{"compound": "Al2WO6", "space_group": "P42/mnm", "method": "HSE06", "Young's modulus E from the HSE06 hybrid functional [GPa]": 364, "modulus of rigidity [GPa]": 145.9, "bulk modulus calculated with the HSE06 hybrid functional [GPa]": 241}
{"compound": "B5 Mo1 O20 Ta3 W1", "space_group": "I4_1md", "method": "HSE06", "Young's modulus E from the HSE06 hybrid functional [GPa]": 408, "G_HSE06 [GPa]": 161, "B0 [GPa]": 291}
{"compound": "Al2 O5 Si1", "space_group": "Pmmn", "method": "HSE06", "Young's modulus E from the HSE06 hybrid functional [GPa]": 296, "G_HSE06 [GPa]": 122, "bulk modulus calculated with the HSE06 hybrid functional [GPa]": 170, "ratio of Young's modulus to density [GPa cm³/g]": 81.5, "observed": "Al2 O5 Si1 (sillimanite, Pnma): Young's modulus = 236 GPa (single crystal, isotropic average), shear modulus = 91.5 GPa (single crystal, 298 K, isotropic average), bulk modulus = 170.8 GPa (298 K, adiabatic, Voigt-Reuss-Hill average)"}
{"compound": "Al1 B1 O2", "space_group": "Pmmn", "method": "HSE06", "Young's modulus E from the HSE06 hybrid functional [GPa]": 365, "G_HSE06 [GPa]": 149, "bulk modulus calculated with the HSE06 hybrid functional [GPa]": 221, "ratio of Young's modulus to density [GPa cm³/g]": 105.5}
{"compound": "Bi1 O4 Pa1", "space_group": "I4_1/amd", "method": "HSE06", "Young's modulus E from the HSE06 hybrid functional [GPa]": 169, "G_HSE06 [GPa]": 62, "bulk modulus calculated with the HSE06 hybrid functional [GPa]": 203, "specific acoustic impedance [MRayl]": 54.4}
{"compound": "Zn2SiO4-III", "space_group": "Pnma", "method": "HSE06", "Young's modulus E from the HSE06 hybrid functional [GPa]": 106, "G_HSE06 [GPa]": 41, "B0 [GPa]": 91}
{"compound": "Ac2 F4 Hf1 Ni2 Sb2", "space_group": "P-3m1", "method": "HSE06", "Young's modulus E from the HSE06 hybrid functional [GPa]": 112, "G_HSE06 [GPa]": 42, "bulk modulus calculated with the HSE06 hybrid functional [GPa]": 103, "specific acoustic impedance [MRayl]": 37.7}
{"compound": "BaSrAlRuO6", "space_group": "F-43m", "method": "HSE06", "Young's modulus E from the HSE06 hybrid functional [GPa]": 274, "G_HSE06 [GPa]": 110, "B0 [GPa]": 181}
{"compound": "Ba3Mo2O5Cl2", "space_group": "I4/mmm", "method": "HSE06", "Young's modulus E from the HSE06 hybrid functional [GPa]": 98, "G_HSE06 [GPa]": 39, "B0 [GPa]": 65}
{"compound": "Al1 Li1 Mn3 O8", "space_group": "R-3m", "method": "HSE06", "Young's modulus E from the HSE06 hybrid functional [GPa]": 220, "G_HSE06 [GPa]": 90, "bulk modulus calculated with the HSE06 hybrid functional [GPa]": 132, "ratio of Young's modulus to density [GPa cm³/g]": 52.3}
{"compound": "Bi1 Hf1 O6 Ta1", "space_group": "Pna2_1", "method": "HSE06", "Young's modulus E from the HSE06 hybrid functional [GPa]": 169, "G_HSE06 [GPa]": 71, "bulk modulus calculated with the HSE06 hybrid functional [GPa]": 91, "specific acoustic impedance [MRayl]": 41.4}
{"compound": "B1 O4 V1", "space_group": "I-4", "method": "HSE06", "Young's modulus E from the HSE06 hybrid functional [GPa]": 56, "modulus of rigidity [GPa]": 26, "B0 [GPa]": 22, "minimum single-crystal shear modulus G_min [GPa]": 14.7}
{"compound": "B3 N8 P3", "space_group": "Cc", "method": "HSE06", "Young's modulus E from the HSE06 hybrid functional [GPa]": 516, "modulus of rigidity [GPa]": 213.7, "B0 [GPa]": 294}
{"compound": "Al6 O12 Te1", "space_group": "R-3", "method": "HSE06", "Young's modulus E from the HSE06 hybrid functional [GPa]": 410, "G_HSE06 [GPa]": 167, "B0 [GPa]": 251}
{"compound": "Al6 Ni6 O18 Pt1 Sr1", "space_group": "R-3", "method": "HSE06", "Young's modulus E from the HSE06 hybrid functional [GPa]": 270, "G_HSE06 [GPa]": 108, "B0 [GPa]": 182}
{"compound": "B1 Ba2 Be2 C6 K1 O18", "space_group": "I-42d", "method": "HSE06", "Young's modulus E from the HSE06 hybrid functional [GPa]": 64, "modulus of rigidity [GPa]": 25, "B0 [GPa]": 48, "minimum single-crystal shear modulus G_min [GPa]": 10.4, "linear-to-volume compressibility ratio β_min/βV [%]": -0.30}
{"compound": "Mg1 O2 Ti1", "space_group": "R3m", "method": "HSE06", "Young's modulus E from the HSE06 hybrid functional [GPa]": 390, "G_HSE06 [GPa]": 163, "B0 [GPa]": 212}
{"compound": "As2 Be1 O6", "space_group": "P-31m", "method": "HSE06", "Young's modulus E from the HSE06 hybrid functional [GPa]": 194, "modulus of rigidity [GPa]": 73.4, "bulk modulus calculated with the HSE06 hybrid functional [GPa]": 180}